Calculated properties

compound  space group  theory  heat of formation [eV/atom]
Pd$_4$AuSe  No. 15  r2SCAN  -0.09